First-principles data

Crystal  Symmetry  Method  Result
RbPuP₂S₇  P2₁/c  r2SCAN meta-GGA  stiffness coefficient c46 1.8 GPa
Rb2CaSn2S4  C2/m  r2SCAN + SOC  SOC-induced valence-band spin splitting 0.00 meV; spin-splitting coefficient αVB 0.00 eV Å; spin splitting of the conduction band 0.00 meV; SOC-induced spin-splitting parameter α (conduction band) 0.00 eV Å
AgIrCl₆  C2  r2SCAN + SOC  magnetic anisotropy energy density 1.03 MJ/m³; E_MAE 0.60 meV per magnetic atom
rock-salt CeP  -  r2SCAN+rVV10  electron occupation of the 5d subshell per cerium atom 2.0; electron occupation of the 4f subshell per cerium atom 1.1; normalized first moment of the occupied Ce 4f projected density of states about EF -0.35 eV; electron occupation of the 3p subshell per phosphorus atom 3.8; normalized first moment of the occupied P 3p projected density of states about EF -2.21 eV
Rb2UPuS4  P2/m  r2SCAN+rVV10  electron occupation of the 5f subshell per plutonium atom 5.3; normalized first moment of the occupied Pu 5f projected density of states about EF -1.18 eV; electron occupation of the 3p subshell per sulfur atom 4.7; normalized first moment of the occupied S 3p projected density of states about EF -3.69 eV
Sc3PS2  Immm  r2SCAN meta-GGA  reflectivity at 450 nm 21 %; reflectivity at 550 nm 13 %; reflectivity at 633 nm 20 %; reflectivity at 650 nm 26 %
YRhGa6  P4/mmm  r2SCAN meta-GGA  minimum Ga–Ga interatomic distance 2.39 angstrom; minimum Rh–Ga interatomic distance 2.52 angstrom; minimum Y–Ga interatomic distance 3.19 angstrom
Ta₄Nb₂Fe₇  R3̄m  r2SCAN meta-GGA  Ta-5d N(EF) per eV per Ta atom 0.67; Nb-4d N(EF) per eV per Nb atom 1.23; Fe-3d N(EF) per eV per Fe atom 0.58
K6BaO4  P63mc  r2SCAN meta-GGA  minimum Ba–O interatomic distance 2.46 angstrom; minimum K–O interatomic distance 2.56 angstrom
Rb₂PuTa₂O₇  I4/mmm  r2SCAN+U  ΔHf -2.98 eV atom⁻¹
Sr3Zn2Al2  Pbcm  r2SCAN meta-GGA  volume per atom 28.2 Å³ per atom
VCr3Mn4  Pmmm  r2SCAN meta-GGA  reflectance dip wavelength 460 nm; reflectivity at the bottom of the spectral dip 43 %